DFT results

When the gas-phase dissociative ionization e⁻ + WCpH2 → WH2⁺ (rearranged) + Cp + 2 e⁻ is calculated with ωB97M-V//ωB97X-D3(BJ) (remark: not checked against measurements; a ground state's spin is unsure), the thermochemical onset at 0 K is 12.64 eV.